Computed values

Li<sub>2</sub>H<sub>6</sub>SO<sub>3</sub> (space group Amm2) by r2SCAN+D3(BJ) → highest phonon frequency at q = 0 for the cell used in the calculation 3664 cm⁻¹
H4GeNCl3 (space group R3) by evGW@r2SCAN → calculated band gap 5.6 eV
CaGaAlSe<sub>2</sub>S<sub>2</sub> (space group P2<sub>1</sub>) by PET-OMat-S (machine-learned potential) → ΔH<sub>f</sub> -1.1 eV atom⁻¹
Hg2ZnSSe2 (space group Imm2) by LDA (remark: doubtful: it includes the strain energy of another functional's geometry) → ΔH<sub>f</sub> -0.3 eV atom⁻¹
LuWF6 (space group Fm-3m) by r2SCAN+SOC → average volume per atom 18 Å³ per atom
Ba<sub>4</sub>Bi<sub>2</sub>O (barium bismuth oxide) (space group I4mm), keeping the Sr<sub>4</sub>Bi<sub>2</sub>O lattice by mBEEF → calculated minimum direct band gap 0.565 eV
ZrTi2PdO (space group I4/mcm) by SevenNet-l3i5 (machine-learned potential) → ΔH<sub>f</sub> -1.3 eV atom⁻¹
ZnPt<sub>2</sub>Si<sub>2</sub> (zinc platinum silicide) (space group C2/m), keeping the MgPt<sub>2</sub>Si<sub>2</sub> lattice by SOGGA11 → electronic density of states near the Fermi level (within about 0.2 eV) 0.344 states/eV per atom
ordered W<sub>1.5</sub>Mo<sub>0.5</sub>Co (space group Fmm2) by PET-OMat-S (machine-learned potential) (remark: without LO-TO splitting) → top zone-centre optical mode 353 cm⁻¹
Cl3F (space group Cmc21), at 6 GPa by HSE06+D3 → calculated minimum direct band gap 4.252 eV
TlCu<sub>3</sub>O<sub>2</sub> (thallium copper oxide) (space group P2) by PBEsol → Voigt–Reuss–Hill shear modulus 3.45 GPa, VRH Young's modulus 10.15 GPa, ν (Hill average) 0.472, aggregate compressional wave velocity V<sub>P</sub> 2.963 km s⁻¹, S-wave velocity of the polycrystalline material 0.676 km s⁻¹, Debye characteristic temperature from elastic data 91.91 K
In<sub>2</sub>Ga<sub>5</sub>N<sub>7</sub> (indium gallium nitride) (space group R3m) by PBEsol → ΔH<sub>f</sub> -0.3 eV atom⁻¹
ZrAuCuAl intermetallic (space group F-43m), keeping the ZrNiCuAl lattice by r2SCAN → lowest optical-branch frequency at the BZ center (negative for an imaginary mode) 139.5 cm⁻¹
Au<sub>2</sub>InSi<sub>3</sub> (gold indium silicide) (space group P-4m2) by PBEsol (remark: without LO-TO splitting) → top zone-centre optical mode 289 cm⁻¹
Ti<sub>3</sub>Te<sub>2</sub>Se (space group R32), keeping the Zr<sub>3</sub>Te<sub>2</sub>Se lattice by HISS (remark: without LO-TO splitting) → top zone-centre optical mode 222 cm⁻¹
Ca<sub>3</sub>SnS<sub>4</sub> (calcium tin sulfide) (space group P4/mmm) by HISS → calculated minimum direct band gap 0.941 eV
Ti<sub>2</sub>Zr<sub>3</sub>WC<sub>3</sub> (titanium zirconium tungsten carbide) (space group P3m1) by HSE12s+SOC → calculated band gap 0.0 eV
SrAg<sub>2</sub>In intermetallic (space group F-43m) by r2SCAN → mass density 7.191 g/cm^3, mean NN distance 3.154 angstrom, a 7.283 angstrom, average Ag-site bond length (8 nearest neighbors) 3.154 angstrom
ordered Ge<sub>0.2</sub>Si<sub>0.8</sub>C (space group Imm2) by PET-OMat-S (machine-learned potential) → lowest optical-branch frequency at the BZ center (negative for an imaginary mode) 190.5 cm⁻¹, mean phonon thermal conductivity κ<sub>ph</sub> at a temperature of 300 K 153.8 W/m-K, directionally averaged lattice thermal conductivity at 300 K without isotope scattering 190.5 W/m-K
Hf<sub>3</sub>SnO<sub>8</sub> (hafnium tin oxide) (space group I-42m), +3.6% biaxial strain in (001), no Poisson relaxation by r2SCAN+D3(BJ)-ATM → calculated minimum direct band gap 3.898 eV
ordered Cd<sub>0.25</sub>Zn<sub>0.75</sub>O (space group P-4m2) by r2SCAN → average volume per atom 13 Å³ per atom
chalcopyrite ZnSiN<sub>2</sub> by PBEsol → low-frequency dielectric constant 10
Zn<sub>3</sub>Ga<sub>2</sub>O<sub>6</sub> (zinc gallium oxide) (space group R3m) by r2SCAN → lowest optical-branch frequency at the BZ center (negative for an imaginary mode) 56.17 cm⁻¹, mean phonon thermal conductivity κ<sub>ph</sub> at a temperature of 300 K 9.782 W/m-K, in-plane (⊥ c) lattice thermal conductivity at 300 K 10.88 W/m-K, c-axis component of the lattice thermal conductivity tensor at 300 K 7.595 W/m-K, directionally averaged lattice thermal conductivity at 300 K without isotope scattering 10.05 W/m-K
CdZn<sub>2</sub>SeTe<sub>2</sub> (space group P3m1) by PBEsol+U → calculated band gap 0.2 eV